DFT results

Q: What does r2SCAN with HSE06 band edges give for an interstitial Au atom in wurtzite BeO [P6_3mc, hexagonal] (remark: a lower state may be missing; a further charge may be stable; the carriers may be the host's own; the guest may have taken a host atom's site)?
A: The lowest stable charge is -1 e.

Q: What does DD-RSH-CAM give for B replacing P in InAl3P4 [P-43m, cubic] (an ordered alloy) (remark: a further charge may be stable)?
A: The lowest stable charge is -2 e.

Task: estimate the DFT-HSE06 result for B replacing Sn in inverse spinel Zn2SnO4 [P4_122, tetragonal] (remark: not checked against measurements).
Answer: lowest stable charge -1 e

Q: What does r2SCAN+rVV10 with HSE06 band edges give for Sn replacing Se in Ge4Se3S [P-1, triclinic] (an ordered alloy, on the 2i site with 3 Ge neighbours at a mean 2.57 Å) (remark: a further charge may be stable; a lower state may be missing)?
A: The lowest stable charge is -2 e.

Task: estimate the DFT-HSE06 result for Ga replacing Si in zircon (ZrSiO4) (remark: a further charge may be stable; not checked against measurements).
Answer: lowest stable charge -1 e

Q: What does DFT-HSE06 give for Cd replacing Y in trigonal YOF (remark: a charge may not be stable; the carriers may be the host's own; a further charge may be stable; not checked against measurements)?
A: The lowest stable charge is -4 e.

Task: estimate the DFT-HSE06 result for Se on F's site in rutile MgF2 [P42/mnm] (remark: a further charge may be stable; not checked against measurements).
Answer: lowest stable charge -1 e

Task: estimate the r2SCAN with HSE06 band edges result for an interstitial Si atom in c-BN (remark: a lower state may be missing; the guest may have taken a host atom's site).
Answer: lowest stable charge -1 e

Task: estimate the r2SCAN with HSE06 band edges result for W on La's site in rhombohedral LaAlO3 [R-3c] (remark: a charge may not be stable).
Answer: lowest stable charge -2 e

Q: What does r2SCAN with HSE06 band edges give for an interstitial Ar atom in HfZrO4 [Cmmm, orthorhombic] (remark: the carriers may be the host's own; a lower state may be missing; a further charge may be stable)?
A: The lowest stable charge is 0.00 e.

Q: What does r2SCAN+rVV10 with HSE06 band edges give for Bi on In's site in In3AlAs4 [P-43m] (an ordered alloy)?
A: The lowest stable charge is 0.00 e.

Task: estimate the DD-RSH-CAM result for C replacing S in Zn4SeS3 [P-43m, cubic] (an ordered alloy) (remark: a further charge may be stable).
Answer: lowest stable charge -2 e